crystal, space group, system, theory, remark, result, measured
NbMoPt6, P-6m2, -, hybrid DFT (HSE06), -, longitudinal speed of sound in a polycrystal 4.873 km/s; transverse speed of sound in a polycrystal 2.473 km/s; elastic Debye temperature 332.7 K, -
Be4SiC3N8, C2, -, DFT (r2SCAN), doubtful: the cell and its end members may not have kept one structure, energy of mixing from BeCN2 and BeSiN2 in the I-42d structure 224.3 meV/atom, -
intermetallic Mg6Ir2Cu, P-3m1, -, PET-OMAD-S (machine-learned potential), -, volume 16 Å³/atom, -
intermetallic Ca2MgRh2, Immm, -, hybrid DFT (HSE06), -, density of states within about 0.2 eV of the Fermi level 0.288 states/eV per atom, -
GeSe, I4/m, -, revTPSS, doubtful: it includes the strain energy of another functional's geometry, formation energy -0.2 eV/atom, "GeSe (Pnma): formation enthalpy -50.3 kJ/mol, or -0.26066 eV/atom (298.15 K)"
barium gold zinc silicide BaAuZn2Si, I4mm, -, HSEsol, -, density of states within about 0.2 eV of the Fermi level 0.311 states/eV per atom, -
TlLi2AsS4, I-42m, -, DFT (LDA), doubtful, electron effective mass 0.77 m_e, -
ZnPb3S2Se2, R3m, in the Pb3CdS2Se2 lattice, hybrid DFT (HSE06), -, calculated band gap 0.9 eV, -